crystal  space group  case  functional  result
ZrAs2  Pnma  Ge substituting for As (7-fold site), 12.5% Ge  DFT (PBE)  unit cell dimension a 6.796 Å; cell length b 3.708 Å; unit-cell parameter c 9.193 Å; average bond length at the dopant site (7 nearest neighbors) 2.872 Å; change in cell volume per atom -0.296 %
In2AlAs3  P3m1, No. 156  -  DFT (r2SCAN)  unit cell dimension a 4.215 Å; unit-cell parameter c 10.34 Å
ordered NbAs0.25P0.75  C2, No. 5  O_P center (site 2 of 2), 8.33% O  DFT (r2SCAN)  unit cell dimension a 4.734 Å; cell length b 11.49 Å; unit-cell parameter c 4.732 Å; average bond length at the dopant site (6 nearest neighbors) 2.488 Å; change in cell volume per atom -1.573 %
GeSi2N4  Pm, No. 6  Sb_Si center (site 3 of 4), 12.5% Sb  DFT (PBE)  unit cell dimension a 7.877 Å; cell length b 3.053 Å; unit-cell parameter c 7.976 Å; average bond length at the dopant site (4 nearest neighbors) 2.070 Å; change in cell volume per atom 4.568 %
ordered MoS0.25Se1.75  P3m1, No. 156  -  r²SCAN+D3(BJ)  unit cell dimension a 3.287 Å; unit-cell parameter c 25.84 Å
cesium  P6_3/mmc, No. 194  Rb_Cs center, 1 in 36  DFT (PBE)  unit cell dimension a 5.567 Å; unit-cell parameter c 8.746 Å; average bond length at the dopant site (12 nearest neighbors) 5.447 Å; change in cell volume per atom -0.526 %
CrB-type nickel monoboride  -  Co_Ni center, 1 in 12  DFT (PBEsol)  unit cell dimension a 2.890 Å; cell length b 7.288 Å; unit-cell parameter c 2.967 Å; average bond length at the dopant site (7 nearest neighbors) 2.108 Å; change in cell volume per atom -0.315 %
Ti2Pd3Si2  R3m  -  DFT (PBEsol)  unit cell dimension a 4.184 Å; unit-cell parameter c 21.32 Å
TiSi3C4  P3m1, No. 156  -  DFT (PBE)  unit cell dimension a 3.146 Å; unit-cell parameter c 10.46 Å; volumetric mass density 3.337 g/cc; avg. NN distance rNN 1.919 Å; shortest interatomic distance d_min 1.893 Å
TiSnS3Se  P3m1, No. 156  -  PBE+D3(BJ)  unit cell dimension a 3.575 Å; unit-cell parameter c 11.61 Å
TaNb2CN2  P3m1, No. 156  Pb_Nb center (next to 3 C and 3 N), 1 in 8  DFT (PBE)  unit cell dimension a 3.023 Å; unit-cell parameter c 8.721 Å; average bond length at the dopant site (6 nearest neighbors) 2.480 Å; change in cell volume per atom 3.368 %
Ga5AlN3P3  P3m1, No. 156  -  DFT (r2SCAN)  unit cell dimension a 3.505 Å; unit-cell parameter c 17.34 Å